Calculated properties

DFT (r2SCAN) run on AuTaS2 (P63/mmc) finished: modulus of rigidity (G) = 52.3 GPa, elastic modulus = 137 GPa, Poisson's ratio = 0.31, mass per unit volume = 9.89 g/cc, bulk modulus −V(∂P/∂V) = 112 GPa, universal anisotropy index A^U = 1.9
DFT (r2SCAN) run on LaRh2As2 (P4/nmm) finished: modulus of rigidity (G) = 51.7 GPa, elastic modulus = 138 GPa, Poisson's ratio = 0.34, mass per unit volume = 8.81 g/cc, bulk modulus −V(∂P/∂V) = 141 GPa, universal anisotropy index A^U = 0.39
DFT (r2SCAN) run on Ba4Sr2Au (C2/m) finished: modulus of rigidity (G) = 5.5 GPa, elastic modulus = 14.0 GPa, Poisson's ratio = 0.28, mass per unit volume = 3.86 g/cc, bulk modulus −V(∂P/∂V) = 10.2 GPa, universal anisotropy index A^U = 4.5
DFT (r2SCAN) run on CaMg14Ga (Amm2) finished: modulus of rigidity (G) = 15.5 GPa, elastic modulus = 41.1 GPa, Poisson's ratio = 0.32, mass per unit volume = 2.03 g/cc, bulk modulus −V(∂P/∂V) = 38.3 GPa, universal anisotropy index A^U = 0.95
DFT (r2SCAN) run on CaZn6Ga2 (P4/mmm) finished: modulus of rigidity (G) = 37.0 GPa, elastic modulus = 95.1 GPa, Poisson's ratio = 0.29, mass per unit volume = 6.32 g/cc, bulk modulus −V(∂P/∂V) = 73.7 GPa, universal anisotropy index A^U = 0.79
DFT (r2SCAN) run on Ca5Mg (P4/mmm) finished: modulus of rigidity (G) = 10.2 GPa, elastic modulus = 26.2 GPa, Poisson's ratio = 0.28, mass per unit volume = 1.58 g/cc, bulk modulus −V(∂P/∂V) = 19.8 GPa, universal anisotropy index A^U = 4.9
DFT (r2SCAN) run on CuPt-ordered GaAs0.5P0.5 (R3m) finished: modulus of rigidity (G) = 52.5 GPa, elastic modulus = 129 GPa, Poisson's ratio = 0.23, mass per unit volume = 4.74 g/cc, bulk modulus −V(∂P/∂V) = 79.6 GPa, universal anisotropy index A^U = 0.42
DFT (r2SCAN) run on Sr2Ru2O7 (Fd-3m) finished: modulus of rigidity (G) = 87.0 GPa, elastic modulus = 221 GPa, Poisson's ratio = 0.27, mass per unit volume = 5.71 g/cc, bulk modulus −V(∂P/∂V) = 162 GPa, universal anisotropy index A^U = 0.19
r2SCAN+U run on Cu3Cr2O8 (P-1) finished: modulus of rigidity (G) = 34.1 GPa, elastic modulus = 89.8 GPa, Poisson's ratio = 0.32, mass per unit volume = 4.60 g/cc, bulk modulus −V(∂P/∂V) = 75.8 GPa, universal anisotropy index A^U = 1.6
r2SCAN+rVV10 run on Sr2ZnSb2 (Cmc21) finished: modulus of rigidity (G) = 22.1 GPa, elastic modulus = 55.6 GPa, Poisson's ratio = 0.26, mass per unit volume = 5.06 g/cc, bulk modulus −V(∂P/∂V) = 36.1 GPa, universal anisotropy index A^U = 1.0
DFT (r2SCAN) run on La2RuAgC (P4/mmm) finished: modulus of rigidity (G) = 38.0 GPa, elastic modulus = 101 GPa, Poisson's ratio = 0.32, mass per unit volume = 7.40 g/cc, bulk modulus −V(∂P/∂V) = 91.7 GPa, universal anisotropy index A^U = 3.6
r2SCAN+rVV10 run on BaRuAs (P4/nmm) finished: modulus of rigidity (G) = 19.0 GPa, elastic modulus = 48.2 GPa, Poisson's ratio = 0.27, mass per unit volume = 6.08 g/cc, bulk modulus −V(∂P/∂V) = 28.8 GPa, universal anisotropy index A^U = 8.1
DFT (r2SCAN) run on SrNiCu2Ga4 (R-3m) finished: modulus of rigidity (G) = 37.6 GPa, elastic modulus = 97.3 GPa, Poisson's ratio = 0.30, mass per unit volume = 6.68 g/cc, bulk modulus −V(∂P/∂V) = 77.1 GPa, universal anisotropy index A^U = 2.2
DFT (r2SCAN) run on Rh2PdB2 (Cc) finished: modulus of rigidity (G) = 60.1 GPa, elastic modulus = 165 GPa, Poisson's ratio = 0.37, mass per unit volume = 9.77 g/cc, bulk modulus −V(∂P/∂V) = 213 GPa, universal anisotropy index A^U = 1.1
r2SCAN+rVV10 run on Y8InS4 (I4/m) finished: modulus of rigidity (G) = 40.2 GPa, elastic modulus = 102 GPa, Poisson's ratio = 0.26, mass per unit volume = 4.83 g/cc, bulk modulus −V(∂P/∂V) = 71.0 GPa, universal anisotropy index A^U = 0.43
r2SCAN+rVV10 run on SnTeS4 (P2/m) finished: modulus of rigidity (G) = 19.1 GPa, elastic modulus = 48.0 GPa, Poisson's ratio = 0.25, mass per unit volume = 4.33 g/cc, bulk modulus −V(∂P/∂V) = 24.6 GPa, universal anisotropy index A^U = 4.1